Calculated properties

HfZrO4 (Pc), Ga on Hf's site next to interstitial H, polar orthorhombic phase, Hf and Zr in alternate (001) planes, charge +1, spin 1/2, about C1 symmetry, nucleus: O with 1 Hf at 2.02 Å, 1 Zr at 2.14 Å and 1 O at 2.27 Å, with the most spin; HSE06 hybrid DFT (remark: a lower, rearranged state exists); isotropic hyperfine parameter a for ¹⁷O: -44.9 MHz; ¹⁷O anisotropic hfi parameter (A∥ − a)/2: -92.2 MHz; ¹⁷O quadrupolar coupling constant C_Q: -9.92 MHz; EFG asymmetry parameter η: 0.28; spin-up minus spin-down electron count in the atom's Voronoi cell: 0.582 electrons; PAW-sphere s spin population of the atom: 0.010 electrons